First-principles data

DFT (PBEsol) gives the band of the wag of SiH2 bonded to two Si (2 modes per cell) at the reacting site before the step H* + H* → H2(g) (with both atoms from the first of two neighbouring top atoms that aren't dimerised (SiH-H and SiH-H); each site atom also has an outer H) on Si(001)-2x1 with a chemisorbed H layer (cell covering 2.4 square nanometres) (remark: not checked against measurements; rough, from few k-points) an infrared band strength per cell, summed over the two in-plane axes of 1600 km/mol.
DFT (PBEsol) gives the band of the O-H stretch of hydrogen-bonded OH bonded to Si (the lower in wavenumber of 2 such; one mode per cell) at the reacting site before the step O-SiHCl2* + H2O → O-SiHCl(OH)* + HCl (earlier: SiHCl3 binds at O-H and loses Cl as HCl) on amorphous SiO2 with 4.1 OH per nm² (1.5 nm² cell) (remark: not checked against measurements; one small patch, and a learned potential made the glass; rough, from few k-points) an infrared band strength per cell, summed over the two in-plane axes of 2500 km/mol.